Computed values

crystal, case, functional, remark, result
reaction IrF* → Ir* + F* on Si-terminated IrSi(011) (axes b < a < c) precovered with 5.1 F per nm², cell cross-section 1.57 nm^2, r²SCAN+rVV10//rev-vdW-DF2, the same calculation in rev-vdW-DF2 missed its lab check on clean surfaces' barriers; the surface itself rearranges, activation energy from the adsorbed reactant 0.51 eV
pristine W(110) slab, "band of the Mo-C stretch of C bonded to Mo and O (mixed with the skeletal bend at C bonded to Mo and O; 2 modes per cell) at the reacting site after the step Mo(CO)6 → Mo(CO)5* + CO*, supercell cross-section 1.1 nm²", rev-vdW-DF2, the product may have lower forms, average bond length for the stretching mode 2.053 Å